First-principles data

DFT-PBE run on BaTi2As2O (space group P4/mmm, no. 123), Y_Ba center, substituted fraction x = 1/4 finished: density of states within about 0.4 eV of the Fermi level = 0.634 states/eV per atom
DFT-r2SCAN run on Nb2TiMoN4 (space group P-3m1) finished: density of states within about 0.4 eV of the Fermi level = 0.488 states/eV per atom
MS2 run on CuZn (space group R-3m) finished: density of states within about 0.4 eV of the Fermi level = 0.244 states/eV per atom
DFT-PBEsol run on Si6C5Ge (space group P1, no. 1), neutral V_Si center (site 2 of 6), 36-atom supercell finished: density of states within about 0.4 eV of the Fermi level = 0.204 states/eV per atom
DFT-r2SCAN run on Zr5C3Si2 (space group C2/m, no. 12) finished: density of states within about 0.4 eV of the Fermi level = 0.306 states/eV per atom
optB88-vdW run on Ni4GeSi3 (space group R3), Pd substituting for Ni (next to 1 Ge, 6 Ni and 6 Si), 12.5% Pd finished: density of states within about 0.4 eV of the Fermi level = 0.393 states/eV per atom
rVV10 run on TaWS2Se2 (space group P3m1), neutral W-on-Se antisite (next to 3 W), 24-atom cell finished: density of states within about 0.4 eV of the Fermi level = 0.513 states/eV per atom
DFT-r2SCAN run on fcc Li, neutral B_i center, 36-atom supercell finished: density of states within about 0.4 eV of the Fermi level = 0.429 states/eV per atom
WC run on ordered FeGe0.5Si0.5 (space group P-6m2, no. 187) finished: density of states within about 0.4 eV of the Fermi level = 0.795 states/eV per atom, spin polarisation near the Fermi level = -57.73 %, largest spin moment on one atom = 1.181 μB
DFT (LDA) run on RuIr2NiSi8 (space group Cmmm), Zn substituting for Ir, 1 in 4 finished: density of states within about 0.4 eV of the Fermi level = 0.289 states/eV per atom
DFT (LDA) run on Fe2O3 (space group R-3c, no. 167), Ni_Fe center, 12.5% Ni substitution (remark: doubtful) finished: density of states within about 0.4 eV of the Fermi level = 0.794 states/eV per atom, spin polarisation near the Fermi level = -62.55 %, net spin moment of the cell = 6 μB, largest spin moment on one atom = 0.956 μB
DFT-PBE run on TaMoN (space group P4/nmm, no. 129), P_N center, substituted fraction x = 1/8 finished: density of states within about 0.4 eV of the Fermi level = 0.287 states/eV per atom
r2SCAN+D3(BJ)-ATM+SOC run on NbAlN2 (space group P-3m1, no. 164), with +2.4% equibiaxial strain parallel to (0001) in the ordered crystal's frame finished: density of states within about 0.4 eV of the Fermi level = 0.268 states/eV per atom
WC run on LiAc4HgGe2 (space group R-3m) finished: density of states within about 0.4 eV of the Fermi level = 0.894 states/eV per atom
DFT-r2SCAN run on Cu2HfP2 (space group P-3m1), neutral Hf vacancy, 30-atom cell finished: density of states within about 0.4 eV of the Fermi level = 0.310 states/eV per atom
AM05 run on MgCuZn (space group Imma, no. 74), Cd_Mg center, 25% Cd substitution finished: density of states within about 0.4 eV of the Fermi level = 0.220 states/eV per atom
DFT-PBEsol run on ordered PtGe0.25Si0.75 (space group Pm, no. 6), neutral V_Pt center (site 3 of 4), 32-atom supercell finished: density of states within about 0.4 eV of the Fermi level = 0.259 states/eV per atom
TPSS run on Sn (space group P63/mmc, no. 194), P_Sn center (site 1 of 2), 3.12% P substitution finished: density of states within about 0.4 eV of the Fermi level = 0.153 states/eV per atom
DFT-PBEsol run on WV6N7 (space group R-3, no. 148) finished: density of states within about 0.4 eV of the Fermi level = 0.679 states/eV per atom
r2SCAN+rVV10 run on TaMoSe4 (space group P-6m2, no. 187), S_Se center (next to 3 Mo), substituted fraction x = 1/16 finished: density of states within about 0.4 eV of the Fermi level = 0.344 states/eV per atom
DFT-r2SCAN run on tetragonal PbVO3, neutral Vac_O center (2-fold site), 30-atom supercell finished: density of states within about 0.4 eV of the Fermi level = 0.207 states/eV per atom, spin polarisation near the Fermi level = 89.00 %, net spin moment of the cell = 6 μB, largest spin moment on one atom = 0.848 μB
r2SCAN+rVV10 run on MgMn6SnGe5 (space group P-6m2) finished: density of states within about 0.4 eV of the Fermi level = 0.449 states/eV per atom, spin polarisation near the Fermi level = -6.92 %, largest spin moment on one atom = 2.663 μB
DFT-PBEsol run on C14 Mg2Y (space group P63/mmc, no. 194), neutral V_Mg center (site 1 of 2), 36-atom supercell finished: density of states within about 0.4 eV of the Fermi level = 1.117 states/eV per atom
DFT-PBE run on Zr2Ta5C7 (space group C2/m), neutral Zr vacancy, 28-atom cell finished: density of states within about 0.4 eV of the Fermi level = 0.242 states/eV per atom
DFT-PBEsol run on HfTi2N3 (space group I4/mmm, no. 139), neutral V_N center (next to 4 Hf and 2 Ti), 30-atom supercell finished: density of states within about 0.4 eV of the Fermi level = 0.389 states/eV per atom
GFN1-xTB (tight binding) run on SiC (space group C2, no. 5), neutral V_Si center (site 2 of 3), 30-atom supercell finished: density of states within about 0.4 eV of the Fermi level = 0.105 states/eV per atom
DFT (LDA) run on Cu15Al4 (space group P4/mmm) finished: density of states within about 0.4 eV of the Fermi level = 0.294 states/eV per atom
PW91 run on CoAgAl2 (space group P4/mmm, no. 123), neutral V_Ag center, 32-atom supercell finished: density of states within about 0.4 eV of the Fermi level = 0.371 states/eV per atom, spin polarisation near the Fermi level = 8.71 %, net spin moment of the cell = 4.096 μB, largest spin moment on one atom = 0.549 μB
DFT-PBEsol run on Mn2CoGaN (space group P4/mmm, no. 123) finished: density of states within about 0.4 eV of the Fermi level = 0.878 states/eV per atom, spin polarisation near the Fermi level = -1.20 %, largest spin moment on one atom = 1.405 μB
DFT-PBE run on WC-type MoP, S_P center, 12.5% S substitution finished: density of states within about 0.4 eV of the Fermi level = 0.397 states/eV per atom
DFT-r2SCAN run on Ni3N (space group P6322) finished: density of states within about 0.4 eV of the Fermi level = 0.645 states/eV per atom
PBE+D3(BJ) run on MoVS4 (space group P-6m2, no. 187), Sb_S center (next to 3 Mo), substituted fraction x = 1/16 finished: density of states within about 0.4 eV of the Fermi level = 0.483 states/eV per atom, spin polarisation near the Fermi level = -13.75 %, net spin moment of the cell = 2.109 μB, largest spin moment on one atom = 0.573 μB